Calculated properties

DFT (r2SCAN) run on Ta4GaC2S (P-6m2) finished: compression modulus = 209 GPa